DFT results

py-sc-fermi, on r²SCAN's energies with HSE06's band edges predicts that Ba3Lu2O6 (barium lutetium oxide) [I4/mmm, tetragonal] has a log10 of the dissolved donor atoms per cm³ of 19.9.
HSE06 gives ordered In0.25Ga0.75Te [P3m1, trigonal] a computed least direct gap of 1.23 eV and a computed band gap with spin-orbit coupling of 0.76 eV.
Experimentally, HgS (P3221) has a formation enthalpy of -58.2 kJ/mol (α (cinnabar), 298 K). r²SCAN+rVV10 gives cinnabar (HgS) [P3221] a formation energy of -0.24 eV per atom.
PBEsol predicts that BaPd2Cd2 intermetallic [I4/mmm, tetragonal] has a bulk modulus of 66 GPa.
r²SCAN+rVV10 gives Mg30HgZnSe31 (magnesium mercury zinc selenide) [P4mm, tetragonal] a density of 4.43 g/cm³, an energy above competing phases of 33 meV/atom and a cohesive energy of 3.62 eV/atom.
r²SCAN+U gives Ag2MoO5 (silver molybdenum oxide) [C2/c, monoclinic] a density of 5.83 g/cm³ and an energy above competing phases of 77 meV/atom.
a learned potential (on structures that it relaxed and DFT didn't) gives AgCdF3 (silver cadmium fluoride) [Pnma, orthorhombic] (ion: F, by: vacancy, directions: 3) a migration barrier for F by vacancies in all three directions, by a learned potential of 0.38 eV.
PBEsol gives RbY3HfZrO9 [P21/m] a density of 6.08 g/cm³ and an energy above competing phases of 49 meV/atom.
r2SCAN gives Zr2Ti5Al13 [P4/mmm] (remark: the magnetic order is undecided) a largest atomic moment of 0.48 μB, a magnetisation of 0.04 T, a size of the spin polarisation at Fermi level of 4 % and a lead of parallel spins over the best other order of 0.0 meV per magnetic atom.
r2SCAN gives Rb3Ti8O8N4 [P-3m1, trigonal] a formation energy of -2.48 eV per atom.
r2SCAN gives the (100) surface plane of Y6Hf12Ga4N9 (yttrium hafnium gallium nitride) [P-1, triclinic] a surface energy of 1.99 J/m².
r2SCAN gives the (001) surface plane of LaCo9Ge4 (lanthanum cobalt germanide) [I4/mcm, tetragonal] a work function of 3.23 eV.